At the PBEsol ΔSCF on r2SCAN geometries level, a Ta atom (bonded to 2 O at 2.01 to 2.05 Å and 5 N at 2.22 to 2.26 Å; in the electrode's outer plane) in a stack of sandwich of non-crystalline HfO2 between TaN(001) slabs (oxygen content raised by 4.8 atoms per nm²) (remark: atoms' shifts narrowly missed their lab check; one small model of the interface; the stack has a lower, rebuilt form) shows a ΔEB(Ta 4f) relative to TaF5 vapor (solid referred to the Fermi level, vapor to the vacuum level) of -10.32 eV, a Ta 4f BE shift vs. the electrode-interior average of 1.07 eV, a Ta 4f core-level shift in the initial-state approximation, referenced to the mean line inside the electrode of 1.11 eV and a final-state effect on the tantalum 4f binding energy relative to the average inside the electrode of -0.04 eV.